Simulation summary

r²SCAN gives hexagonal HfZr5N6(11-20) surface (P63/mcm) a surface energy per unit area of 2.1 J/m².

r²SCAN predicts that tetragonal Zr2Si(332) surface (I4/mcm) has a surface energy per unit area of 2.1 J/m².

r²SCAN+rVV10 predicts that orthorhombic Ca3Bi2O(130) surface (Pbam) (remark: perhaps lowered by a distortion) has a surface energy per unit area of 0.7 J/m².

r²SCAN gives the (010) surface of Cu2ZnGeSe2S2 (Pmn21) a surface energy per unit area of 0.2 J/m².

r²SCAN gives rhombohedral Sc3AlO6(21-31) surface (R-3) a surface energy per unit area of 1.5 J/m².

r²SCAN predicts that tetragonal YMn2GeSi(103) surface (I4mm) has a surface energy per unit area of 1.1 J/m².

r²SCAN+rVV10 predicts that hexagonal Y3GeN2(10-10) surface (P63/mmc) has a surface energy per unit area of 1.3 J/m².

r²SCAN+rVV10 gives orthorhombic KZrS2F(011) surface (Pnma) a surface energy per unit area of 0.3 J/m².

GGA-PBEsol predicts that cubic Nb3Mn3C(100) surface (Fd-3m) has a surface energy per unit area of 3.4 J/m².

r²SCAN+rVV10 gives triclinic C7H2N2S2F3(011) surface (P-1) a surface energy per unit area of 0.1 J/m².

r²SCAN+U+rVV10 predicts that trigonal Ti2SnO6(11-22) surface (P-31m) has a surface energy per unit area of 1.4 J/m².

r²SCAN gives hexagonal ZrNbGa(21-30) surface (P63/mmc) a surface energy per unit area of 2.1 J/m².